Simulation summary

Within HSE06, the neutral point defect Vac_Ge (4-fold site) in LaIr2Ge2 (P4/nmm) (30-atom cell) is found to have a density of states within about 0.4 eV of the Fermi level of 0.428 states/eV per atom.
In2AlNP2 (Imm2) was studied in SevenNet-0 (machine-learned potential), where its volume equals 20.3 Å³/atom.
Within r2SCAN+SOC, Na substituting for Zr (7-fold site) in Zr5InPb3 (P63/mcm) (1 in 20) is found to have a density of states within about 0.4 eV of the Fermi level of 0.673 states/eV per atom.
Within HSE06, the point defect Co_Ru in SrRu2GeP (I4mm) (1 in 10) is found to have a density of states within about 0.4 eV of the Fermi level of 0.294 states/eV per atom.
Within SCAN+rVV10, Zn substituting for Al (next to 2 Co and 6 Ru) in Ru2CoAl3 (Fmmm) (1 in 12) is found to have a density of states within about 0.4 eV of the Fermi level of 0.625 states/eV per atom.
Within r²SCAN, an Y3BiTe2(0 1 0) slab (C2/m) (13.0 Å film) is found to have a density of states within about 0.2 eV of the Fermi level of 0.626 states/eV per atom.
Within r2SCAN+SOC, a Mo3GeSi5(1 1 0) slab (Imm2) (12.2 Å film) is found to have a surface energy of 2.50 J/m2.
Cd3Zn2S5 (C2) was studied in HSE06, where its calculated smallest direct gap equals 2.453 eV.
MnCo3Al4 (P4/mmm) was studied in WC (remark: doubtful: it includes the strain energy of another functional's geometry), where its formation energy equals -0.52 eV/atom.
L12 Ag3Au (Pm-3m) was studied in PET-OMat-S (machine-learned potential), where its volume equals 17.8 Å³/atom.
a UBN(1 0 0) slab (Cmcm) (5.3 Å film) was studied in PET-MAD-S 1.6 (machine-learned potential), where its surface energy equals 2.48 J/m2.
The (100) surface of La3Cu (Imm2) (5.4 Å film) was studied in r²SCAN, where its mean distance to the nearest neighbour equals 2.945 Å, its distance between the film's outermost nuclei equals 3.695 Å and its shortest distance between two atoms equals 2.717 Å.
Within EAM (force field), ZrPtNi3Pd (R3m) is found to have a bulk modulus of 194 GPa.
Within MACE-MPA-0 (machine-learned potential), Hg2Mg3STe2Se2 (Pm) is found to have a bulk modulus of 37 GPa.
The (10-10) surface of ScZr8 (P6/mmm) (7.4 Å film) was studied in r²SCAN, where its mean distance to the nearest neighbour equals 2.969 Å, its distance between the film's outermost nuclei equals 4.952 Å and its shortest distance between two atoms equals 2.864 Å.
Within PBEsol, an InAlAsSb(1 0 0) slab (Pmn21) (10.8 Å film) is found to have an ionization energy of 4.99 eV.
Within SevenNet-0 (machine-learned potential), the neutral point defect Vac_Mg (site 3 of 3) in SrMg3SnN4 (Cm) (27-atom cell, from the pure elements) is found to have a formation energy of 4.66 eV.
Within PBEsol, the point defect Bi_Cd in RbCdZrF7 (Cmcm) (1 in 4) (remark: doubtful: two programs disagree under PBEsol) is found to have a largest spin moment on one atom of 0.232 μB.
Within optB88-vdW, MgPd7Te2 (Fmmm) is found to have a density of states within about 0.4 eV of the Fermi level of 0.469 states/eV per atom.
Within HSE06, the point defect Co_Ru (next to 4 Mo, 4 Ni and 4 Ru) in MoRu4Ni3 (Pmm2) (1 in 16) is found to have a density of states within about 0.4 eV of the Fermi level of 0.743 states/eV per atom.
an AgBi2O3F(0 1 0) slab (P21/m) (5.3 Å film) was studied in r²SCAN, where its ionization energy equals 5.29 eV.
Sr2Pb2SiGe (Pmn21) was studied in PBEsol, where its formation energy equals -0.32 eV/atom.
an YPt2Si(1 0 0) slab (Pnma) (10.9 Å film) was studied in PBEsol, where its density of states within about 0.2 eV of the Fermi level equals 0.604 states/eV per atom.
Within r2SCAN+D3(BJ)+SOC, a MgYSc4(1 0 1) slab (P4/mmm) (9.6 Å film) is found to have a density of states within about 0.2 eV of the Fermi level of 1.628 states/eV per atom.
Within PBEsol+U+D3(BJ), a (11-20) film of GdPtP (about 10 Å thick) is found to have a net magnetic moment of 2.38 μB/atom.
Sc2Co2GeSi (P4mm) was studied in MACE-MPA-0 (machine-learned potential), where its shear modulus (Hill average) equals 57.66 GPa, its Young's modulus (Hill average) equals 145.7 GPa, its elastic constant C11 equals 178.4 GPa, its elastic constant C12 equals 56.31 GPa, its elastic constant C13 equals 77.43 GPa and its elastic constant C33 equals 144.2 GPa.
Within r²SCAN, the neutral point defect Vac_As (site 1 of 2) in Al2AsSb (P3m1) (32-atom cell) is found to have a mean outward shift of the defect site's first shell of neighbours of -0.191 Å and a largest shift of a host atom of 0.755 Å.
The point defect Bi_As in La2Pt3As (Fmmm) (1 in 6) was studied in HSEsol, where its density of states within about 0.4 eV of the Fermi level equals 0.357 states/eV per atom.
LaMnSiN (P4/nmm) was studied in PBEsol, where its density of states within about 0.4 eV of the Fermi level equals 0.464 states/eV per atom, its spin polarisation near the Fermi level equals 24.59 % and its largest spin moment on one atom equals 1.508 μB.
Within r2SCAN+rVV10, a MgTaNi2(1 1 0) slab (P4/mmm) (4.3 Å film) is found to have a calculated band gap of 0.00 eV.
Within PBEsol, the point defect N_O (site 1 of 7) in Y3TaO7 (P-1) (1 in 28) is found to have a net spin moment of the cell of 1 μB and a largest spin moment on one atom of 0.610 μB.
Within PBEsol, the neutral point defect Vac_N (next to 2 Mg and 4 Zr) in MgZr4N5 (I4/m) (30-atom cell, from the pure elements) is found to have a formation energy of 3.79 eV.